Simulation summary

Q: What does LDA give for the (11-20) surface of wurtzite CuCl (P63mc) (3.8 Å film)?
A: The IP is 5.21 eV.

Task: estimate the r²SCAN result for the (100) surface plane of SiGe (#62) (H-terminated 9.8 Å slab).
Answer: IP 4.59 eV

Task: estimate the HSE06@PBE result for the (100) surface plane of AlInP2 (#31) (film 6.0 angstroms in thickness).
Answer: IP 5.96 eV

Task: estimate the r²SCAN result for the (110) surface of 3C-SiC (F-43m) (7.7 Å film, hydrogen-capped).
Answer: IP 5.30 eV

Task: estimate the GGA-PBEsol result for the (11-20) surface plane of SnPbSTe (#160) (film 4.3 angstroms in thickness).
Answer: IP 4.69 eV

Task: estimate the GGA-PBEsol result for a sheet of AlBN2.
Answer: IP 5.32 eV

Q: What does GGA-PBE give for the (11-20) surface plane of HgCdTe2 (#156) (film 11.5 angstroms in thickness)?
A: The IP is 5.16 eV.

Q: What does PBE+D3 give for a sheet of Al2SeS (#160) (3-layer slab) (remark: doubtful)?
A: The IP is 5.59 eV.

Task: estimate the LDA result for a sheet of Bi4S3Te3 (#12) (number of layers: 1).
Answer: IP 5.59 eV

Q: What does r2SCAN+D3(BJ) give for a sheet of Sn3SSe5 (Cm) (4 layers) (remark: doubtful)?
A: The IP is 6.16 eV.

Q: What does GGA-PBE give for the (100) surface plane of TiSiO4 (#65) (film 12.6 angstroms in thickness)?
A: The IP is 7.56 eV.

Task: estimate the PBE0@PBE result for the (110) surface plane of SnHfS4 (#88) (film 4.4 angstroms in thickness).
Answer: IP 6.97 eV

Q: What does GGA-PBEsol give for the (010) surface plane of cotunnite-type BaF2 (film 6.2 angstroms in thickness)?
A: The IP is 6.30 eV.

Q: What does PBE+D3(BJ) give for a sheet of alpha-MgCl2 (R-3m) (3 layers)?
A: The IP is 8.10 eV.

Task: estimate the GGA-PBE result for the (001) surface plane of BiZn (#61) (film 4.2 angstroms in thickness).
Answer: IP 4.10 eV

Q: What does LDA give for the (11-20) surface of CdHgSSe (R3m) (8.4 Å film)?
A: The IP is 5.74 eV.

Task: estimate the HSE06@PBE result for a sheet of 4H-CdI2 (number of layers: 1).
Answer: IP 6.85 eV

Q: What does HSE06@PBE give for the (001) surface plane of GeSiO4 (#4) (film 21.4 angstroms in thickness)?
A: The IP is 9.51 eV.

Task: estimate the GGA-PBEsol result for the (010) surface of Ga3AlPAs3 (Cm) (4.0 Å film).
Answer: IP 5.41 eV

Task: estimate the HSE06@PBE result for the (11-20) surface of MgCdSSe (P3m1) (6.3 Å film).
Answer: IP 6.59 eV

Task: estimate the HSE06@PBE result for the (001) surface of rutile SnO2 (P42/mnm) (9.6 Å film).
Answer: IP 7.98 eV
Experimentally, SnO2 (P42/mnm) has an ionisation energy of 8.6 eV.

Task: estimate the HSE06@PBE result for the (100) surface of RbLiS (P4/nmm) (6.5 Å film).
Answer: IP 4.65 eV

Q: What does optB86b-vdW give for a sheet of 2H-SnS2 (#164) (4-layer slab)?
A: The IP is 6.75 eV.
Experimentally, SnS2 (P-3m1) has an ionisation energy of 6.54 eV.

Q: What does PBE+D3(BJ) give for a neutral missing Se atom in a sheet of GaSe (36 atoms per supercell)?
A: The IP is 5.55 eV.